Computed values

Crystal, Symmetry, Functional, ρ × λ (worst axis) [×10⁻¹⁶ Ω m²]
Mg2Zr3TaN6, #12, r²SCAN, 15.6